| Compound | Symmetry | Case | Theory | Result |
|---|---|---|---|---|
| AlBN2(11-20) slab | P3m1, no. 156 | 5.7 Å slab | PET-OMAD-S (machine-learned potential) | surface energy per unit area 0.79 J/m2 |
| BaFe2O6Ti | R3, no. 146 | Ta atom occupying a Ti lattice site (Ta_Ti), 1 of 4 replaced | PBE | net spin magnetization integrated over the cell 0.994 μB; highest spin moment of any atom 3.691 μB |
| simple cubic Ge | Pm-3m | neutral Ge vacancy, 32-atom cell | PBE | average displacement of first-nearest-neighbor atoms away from the defect site 0.084 Å; largest displacement of a host atom 0.084 Å |
| TiP-type hafnium phosphide(11-20) slab | - | 5.4 Å slab | PBEsol | vacuum work function 4.13 eV |